DFT results

rhombohedral F6HgNa3 [R3], neutral Na vacancy (site 1 of 3), supercell size: 30 atoms
functional: r²SCAN
remark: doubtful: the average over energy may be far from the value at the Fermi level itself, and can even change the other way
density of states within about 0.4 eV of the Fermi level: 0.567 states/eV per atom

tetragonal Mg2Pd5Y [I4/mmm], Pb incorporated on the Mg sublattice, 1 out of 8
functional: GGA-PBEsol
density of states within about 0.4 eV of the Fermi level: 0.337 states/eV per atom

rhombohedral AgAlCu5Pt [R3m], Mg incorporated on the Ag sublattice, 1 out of 4
functional: r2SCAN+SOC
density of states within about 0.4 eV of the Fermi level: 0.336 states/eV per atom

monoclinic Al8Pd19Pt [C2]
functional: r²SCAN
density of states within about 0.4 eV of the Fermi level: 0.338 states/eV per atom

tetragonal Sb2SrZn [P4/nmm], K incorporated on the Sr sublattice, 1 out of 8
functional: GGA-PBEsol
density of states within about 0.4 eV of the Fermi level: 0.238 states/eV per atom

trigonal AlCNZr3 [P-3m1]
functional: DFT-LDA
density of states within about 0.4 eV of the Fermi level: 0.381 states/eV per atom

tetragonal IrNiSi [P4/nmm], neutral Ir vacancy, supercell size: 24 atoms
functional: r²SCAN
density of states within about 0.4 eV of the Fermi level: 0.671 states/eV per atom

trigonal CoO6RaTe [P312]
functional: rMGGAC
density of states within about 0.4 eV of the Fermi level: 0.304 states/eV per atom
spin polarisation near the Fermi level: -97.85 %
largest spin moment on one atom: 0.665 μB

hexagonal AuGaSc [P-6m2], neutral Au-on-Ga antisite defect, supercell size: 36 atoms
functional: HSE
remark: doubtful
density of states within about 0.4 eV of the Fermi level: 0.298 states/eV per atom

tetragonal Ba2MgSr [P4mm]
functional: r²SCAN
density of states within about 0.4 eV of the Fermi level: 1.290 states/eV per atom

HfZrAl3 [C2]
functional: vdW-DF3-opt2
density of states within about 0.4 eV of the Fermi level: 0.552 states/eV per atom

tetragonal Se4Ti5 [I4/m], S incorporated on the Se sublattice, 1 out of 12
functional: HSE
density of states within about 0.4 eV of the Fermi level: 0.536 states/eV per atom